Calculated properties

[PBEsol ΔSCF on r²SCAN+rVV10 geometries] Si(100)-(2×1), with one OH and one H on each dimer, and every OH on the same side of the row, surface Si atom (bonded to H and 2 Si, and to S of the adsorbate; 1.4 Å below the adsorbate-free surface's top heavy atom) beside adsorbed atomic S, coverage 0.85 per nm² (remark: its lab check passed, but had no case like this; a bond of the surface opens): core-level Si 2p3/2 binding energy (from the vacuum level of the adsorbate-free surface, calibrated to one measured line) = 104.48 eV, core-level Si 2p3/2 binding-energy shift (relative to the substrate's own line) = 0.77 eV
[RPBE ΔSCF on r²SCAN+rVV10 geometries] bare NiSi (010) substrate (Pnma axes, b < a, c), surface Si atom (bonded to 4 Ni and Si, and to N of the adsorbate; level with the adsorbate-free surface's top heavy atom; one of 2 alike) beside intact adsorbed benzotriazole, surface coverage 0.89 nm⁻² (remark: its lab check passed, but had no case like this; the thin slab distorts; the surface is metastable, as it has a lower form): core-level Si 2p3/2 binding energy (from the Fermi level, calibrated to one measured line) = 99.70 eV, core-level Si 2p3/2 binding-energy shift (relative to the substrate's own line) = 0.02 eV
[PBEsol ΔSCF on r²SCAN+rVV10 geometries] surface of dried amorphous SiO₂, with exposed Si atoms under strain and 1.4 free OH per square nanometre, surface Si atom (bonded to 4 O, and to N of the adsorbate; 1.5 Å below the adsorbate-free surface's top heavy atom) beside intact adsorbed BuNH2, surface coverage 0.69 nm⁻² (remark: its lab check passed, but had no case like this; one small patch, and a learned potential made the glass; the surface is metastable, as it has a lower form): core-level Si 2p3/2 binding energy (from the vacuum level of the adsorbate-free surface, calibrated to one measured line) = 108.96 eV, core-level Si 2p3/2 binding-energy shift (relative to the substrate's own line) = 0.39 eV
[PBEsol ΔSCF on r²SCAN+rVV10 geometries] bare CoSi2(111), ending in a Si-Co-Si trilayer, surface Si atom (bonded to 3 Co and 2 Si, and to Cl and Hf of the adsorbate; 0.1 Å below the adsorbate-free surface's top heavy atom; one of 2 alike) beside reacted HfCl4 (split into Cl3Hf (on Co and Si) and Cl (on Co and Si)), coverage 0.91 per nm² (remark: its lab check passed, but had no case like this; other products may be lower): core-level Si 2p3/2 binding energy (from the Fermi level, calibrated to one measured line) = 99.65 eV, core-level Si 2p3/2 binding-energy shift (relative to the substrate's own line) = 0.07 eV
[RPBE ΔSCF on r²SCAN+rVV10 geometries] RuAl(110) (clean surface), Si atom (in ClSi; bonded to Cl, and to 2 Ru of the surface) of reacted SiH2Cl2 (split into ClSi (on Ru), 2 × H (on Ru) and Cl (on Al and Ru)), surface coverage 1.00 nm⁻² (remark: its lab check passed, but had no case like this; other products may be lower): core-level Si 2p3/2 binding energy (from the Fermi level, calibrated to one measured line) = 99.79 eV
[HSE06 ΔSCF on r²SCAN+rVV10 geometries] amorphous HfO₂ with 6.7 OH groups/nm², Si atom (in Cl5Si2; bonded to 2 Cl and Si, and to O of the surface) of reacted Si2Cl6 (split into Cl5Si2 (on O) and Cl (with no bond to the surface)), surface coverage 0.84 nm⁻² (remark: its lab check passed, but had no case like this; one small patch, and a learned potential made the glass; other products may be lower): core-level Si 2p3/2 binding energy (from the vacuum level of the adsorbate-free surface, calibrated to one measured line) = 106.99 eV
[HSE06 ΔSCF on r²SCAN+rVV10 geometries] amorphous Si₃N₄ with areal densities of 4.3 × 10¹⁴ NH₂/cm² and 4.3 × 10¹⁴ NH/cm², surface Si atom (bonded to 3 N, and to N of the adsorbate; 1.3 Å below the adsorbate-free surface's top heavy atom) beside intact adsorbed ZrCp(NMe2)3, surface coverage 0.86 nm⁻² (remark: its lab check passed, but had no case like this; one small patch, and a learned potential made the glass; the surface is metastable, as it has a lower form; partly dissociated, with a bond stretched by over 18%; a bond of the surface opens): core-level Si 2p3/2 binding energy (from the vacuum level of the adsorbate-free surface, calibrated to one measured line) = 106.10 eV, core-level Si 2p3/2 binding-energy shift (relative to the substrate's own line) = 0.83 eV
[RPBE ΔSCF on r²SCAN+rVV10 geometries] bare Rh(111), Si atom (in SiH; bonded to H, and to 3 Rh of the surface; one of 2 alike) of reacted Si2H6 (split into H2Si2 (on Rh) and 4 × H (on Rh)), coverage 1.01 per nm² (remark: its lab check passed, but had no case like this; other products may be lower): core-level Si 2p3/2 binding energy (from the Fermi level, calibrated to one measured line) = 99.31 eV
[r²SCAN ΔSCF on r²SCAN+rVV10 geometries] (0001) face of SiC (4H polytype) in which every outermost silicon atom carries one hydrogen atom, surface Si atom (bonded to H and 3 C; level with the surface's top heavy atom; one of 12 alike): core-level Si 2p3/2 binding energy (from the vacuum level, calibrated to one measured line) = 105.52 eV, core-level Si 2p3/2 binding-energy shift (relative to the substrate's own line) = -0.11 eV, initial-state part of the Si 2p3/2 shift (relative to the substrate's own line) = -0.35 eV, final-state (screening) part of the Si 2p3/2 shift (relative to the substrate's own line) = 0.24 eV
[HSE06 ΔSCF on r²SCAN+rVV10 geometries] gaseous silicon tetrachloride (SiCl4), Si atom (bonded to 4 Cl), free molecule: core-level Si 2p3/2 binding energy (from the vacuum level, calibrated to one measured line) = 110.28 eV, core-level Si 2p3/2 binding-energy shift (relative to Si bonded to 4 H in gaseous SiH4) = 3.18 eV
[PBEsol ΔSCF on r²SCAN+rVV10 geometries] bare Ru(0001), Si atom (bonded to N and 3 C) of intact adsorbed trimethyl(pyrrolidino)silane, coverage 0.99 per nm² (remark: its lab check passed, but had no case like this; the hole is probably overscreened in this small cell): core-level Si 2p3/2 binding energy (from the Fermi level, calibrated to one measured line) = 100.96 eV
[r²SCAN ΔSCF on r²SCAN+rVV10 geometries] bare C54-TiSi2(001), surface Si atom (bonded to Si and 3 Ti, and to C of the adsorbate; 0.1 Å above the adsorbate-free surface's top heavy atom) beside intact adsorbed CO, coverage 0.64 per nm² (remark: its lab check passed, but had no case like this; the thin slab distorts; the surface is metastable, as it has a lower form): core-level Si 2p3/2 binding energy (from the Fermi level, calibrated to one measured line) = 99.25 eV, core-level Si 2p3/2 binding-energy shift (relative to the substrate's own line) = 0.27 eV, initial-state part of the Si 2p3/2 shift (relative to the substrate's own line) = 0.27 eV, final-state (screening) part of the Si 2p3/2 shift (relative to the substrate's own line) = 0.00 eV